First-principles data

Formula  Symmetry  Case  Method  Result
AgSnTeS4  Imma  -  r²SCAN  field gradient Vzz (Ag) 2.14 ×10²¹ V/m²; field gradient's asymmetry (Ag) 0.65; field gradient Vzz (Sn) -1.63 ×10²¹ V/m²; field gradient's asymmetry (Sn) 0.91; field gradient Vzz (Te) -27.4 ×10²¹ V/m²; field gradient's asymmetry (Te) 0.23
DyCo2Si2  I4/mmm  -  r²SCAN  bulk modulus 160 GPa
monoclinic SbNS2F6  C2/m  121Sb nuclear gamma resonance (NGR) spectrum  r2SCAN+rVV10  isomer shift against InSb (Sb) 9.91 mm/s; quadrupole coupling (Sb) 0.45 mm/s; field gradient Vzz (Sb) -1.03 ×10²¹ V/m²; field gradient's asymmetry (Sb) 0.53
orthorhombic FeCu6Zn5  Cmmm  -  r²SCAN  magnetic moment 0.27 μB per atom